{"formula": "HfO2 (hafnium oxide)", "sg": "Pca21", "case": "carbon on the oxygen site neighboring lanthanum on the hafnium site (CO–LaHf), charge 0, spin 1/2, on the O site with 4 Hf at a mean 2.18 Å, about C1 symmetry, nucleus: Hf with 6 O at 1.99 to 2.30 Å and 1 C at 2.17 Å, 2.17 Å from the atom with the most spin", "xc": "HSE06", "remark": "the electron may be partly the host's own; the isotropic part lacks core polarization", "¹⁷⁷Hf A-tensor eigenvalue of smallest magnitude [MHz]": 2.62, "intermediate-magnitude principal value of the ¹⁷⁷Hf hyperfine tensor [MHz]": 3.91, "¹⁷⁷Hf principal hyperfine coupling constant (largest in magnitude) [MHz]": 10.6}
{"formula": "HfZrO4 (HZO)", "sg": "Pc", "case": "fluorine on the oxygen site neighboring yttrium on the hafnium site (FO–YHf), polar orthorhombic phase, Hf and Zr in alternate (001) planes, charge -1, spin 1/2, on the O site with 1 Hf and 2 Zr at a mean 2.11 Å, about C1 symmetry, nucleus: Hf with 7 O at 2.05 to 2.25 Å, 3.23 Å from the atom with the most spin", "xc": "HSE06", "remark": "hardly checked against measurements for such a metal; this charge is never the stable one; the isotropic part lacks core polarization", "¹⁷⁷Hf A-tensor eigenvalue of smallest magnitude [MHz]": -1.79, "intermediate-magnitude principal value of the ¹⁷⁷Hf hyperfine tensor [MHz]": -10.2, "¹⁷⁷Hf principal hyperfine coupling constant (largest in magnitude) [MHz]": -12.4}